Computed values

Task: estimate the r2SCAN meta-GGA result for MnP-type NiSi in Pnma.
Answer: r2SCAN electron-phonon resistivity at 300 K in the lowest-resistivity direction, including any SOC correction 8.71 μΩ-cm

Q: What does r2SCAN meta-GGA give for Li3Cd2In3 in Immm?
A: The r2SCAN electron-phonon resistivity at 300 K in the lowest-resistivity direction, including any SOC correction is 9.15 μΩ-cm.

Q: What does r2SCAN meta-GGA give for Sc4Se3S in Cmmm?
A: The r2SCAN electron-phonon resistivity at 300 K in the lowest-resistivity direction, including any SOC correction is 44.18 μΩ-cm.

Task: estimate the r2SCAN meta-GGA result for SrNiAl4 in Pmma.
Answer: r2SCAN electron-phonon resistivity at 300 K in the lowest-resistivity direction, including any SOC correction 22.71 μΩ-cm

Q: What does r2SCAN meta-GGA give for LaRh3Ge2 in P6_3/mmc?
A: The r2SCAN electron-phonon resistivity at 300 K in the lowest-resistivity direction, including any SOC correction is 25.55 μΩ-cm.

Q: What does r2SCAN meta-GGA give for Mg2ScO3 in Immm?
A: The r2SCAN electron-phonon resistivity at 300 K in the lowest-resistivity direction, including any SOC correction is 25.68 μΩ-cm.

Q: What does r2SCAN meta-GGA give for LaRu2C2 in I4/mmm (spin-orbit: if heavy)?
A: The r2SCAN electron-phonon resistivity at 300 K in the lowest-resistivity direction, including any SOC correction is 35.33 μΩ-cm, the ratio of worst-direction to best-direction resistivity in r2SCAN, after any SOC correction is 1.24, the phonon contribution to the resistivity at 77 K from Ziman's formula with the r2SCAN functional and any spin-orbit coupling (SOC) correction is 5.52 μΩ-cm, the temperature coefficient of the phonon-limited resistivity at 300 K (r2SCAN, with any spin-orbit correction) is 0.402 % per K, the Drude relaxation time at 300 K (r2SCAN, with any spin-orbit correction) is 6.9 fs and the bare plasma frequency from the r2SCAN functional, after any correction for spin-orbit effects is 4.18 eV.

Task: estimate the r2SCAN meta-GGA result for ZrNb3C4 in R-3m.
Answer: r2SCAN electron-phonon resistivity at 300 K in the lowest-resistivity direction, including any SOC correction 34.57 μΩ-cm

Q: What does r2SCAN meta-GGA give for Y3P2Se in C2/m (spin-orbit: if heavy)?
A: The r2SCAN electron-phonon resistivity at 300 K in the lowest-resistivity direction, including any SOC correction is 15.26 μΩ-cm, the ratio of worst-direction to best-direction resistivity in r2SCAN, after any SOC correction is 1.07, the phonon contribution to the resistivity at 77 K from Ziman's formula with the r2SCAN functional and any spin-orbit coupling (SOC) correction is 1.94 μΩ-cm, the temperature coefficient of resistivity (TCR) due to electron-phonon scattering at 300 K is 0.379 % per K, the Drude relaxation time at 300 K (r2SCAN, with any spin-orbit correction) is 16.8 fs and the bare plasma frequency from the r2SCAN functional, after any correction for spin-orbit effects is 4.32 eV.

Task: estimate the r2SCAN meta-GGA result for CaMg8Al4 in I4/mmm.
Answer: r2SCAN electron-phonon resistivity at 300 K in the lowest-resistivity direction, including any SOC correction 9.62 μΩ-cm

Q: What does r2SCAN meta-GGA give for delta′-NbN in P63/mmc?
A: The r2SCAN electron-phonon resistivity at 300 K in the lowest-resistivity direction, including any SOC correction is 15.35 μΩ-cm.

Task: estimate the r2SCAN meta-GGA result for SrAg2 in Imma.
Answer: r2SCAN electron-phonon resistivity at 300 K in the lowest-resistivity direction, including any SOC correction 8.11 μΩ-cm

Q: What does r2SCAN meta-GGA give for Zr3NbC in C2/m?
A: The r2SCAN electron-phonon resistivity at 300 K in the lowest-resistivity direction, including any SOC correction is 76.65 μΩ-cm.

Q: What does r2SCAN meta-GGA give for AgBr2 in C2/m?
A: The r2SCAN electron-phonon resistivity at 300 K in the lowest-resistivity direction, including any SOC correction is 55.60 μΩ-cm.

Task: estimate the r2SCAN meta-GGA result for Ti8Al in Cmcm (spin-orbit: if heavy).
Answer: r2SCAN electron-phonon resistivity at 300 K in the lowest-resistivity direction, including any SOC correction 86.77 μΩ-cm, ratio of worst-direction to best-direction resistivity in r2SCAN, after any SOC correction 2.13, phonon contribution to the resistivity at 77 K from Ziman's formula with the r2SCAN functional and any spin-orbit coupling (SOC) correction 16.26 μΩ-cm, temperature coefficient of the phonon-limited resistivity at 300 K (r2SCAN, with any spin-orbit correction) 0.371 % per K, Drude relaxation time at 300 K (r2SCAN, with any spin-orbit correction) 7.8 fs and bare plasma frequency from the r2SCAN functional, after any correction for spin-orbit effects 2.31 eV

Q: What does r2SCAN meta-GGA give for NiZn4 in P2_13 (spin-orbit: if heavy)?
A: The r2SCAN electron-phonon resistivity at 300 K in the lowest-resistivity direction, including any SOC correction is 14.32 μΩ-cm, the ratio of worst-direction to best-direction resistivity in r2SCAN, after any SOC correction is 1.00, the phonon contribution to the resistivity at 77 K from Ziman's formula with the r2SCAN functional and any spin-orbit coupling (SOC) correction is 2.48 μΩ-cm, the temperature coefficient of the phonon-limited resistivity at 300 K (r2SCAN, with any spin-orbit correction) is 0.355 % per K, the Drude relaxation time at 300 K (r2SCAN, with any spin-orbit correction) is 16.8 fs and the bare plasma frequency from the r2SCAN functional, after any correction for spin-orbit effects is 4.51 eV.